[ωB97M-V/SMD//B3LYP-D4] aqueous cleavage of the Si-N bond of Si(OPO(OH)2)(OH)2-NHSiH3 (a cluster model of nitride in phosphoric acid) by HF2⁻, 3 additional explicit H₂O, etchant at 1 mol L⁻¹, associative reaction path (remark: this method missed its lab check): ΔE_elec of the reactant complex vs. separated reactants = -92.6 kJ mol⁻¹, electronic energy of the first transition structure (Si–F formation accompanied by H transfer) measured from the reactants at infinite separation = -68.0 kJ mol⁻¹, electronic energy of the first intermediate (adduct) relative to the separated reactants = -108.9 kJ mol⁻¹, relative electronic energy of TS2 (3 H transfers, separated reactants as zero) = -78.1 kJ mol⁻¹, relative electronic energy of the second intermediate (adduct, separated reactants set to zero) = -127.3 kJ mol⁻¹, electronic energy of the third transition state (Si–N bond breaking) with respect to the separated reactants = -107.4 kJ mol⁻¹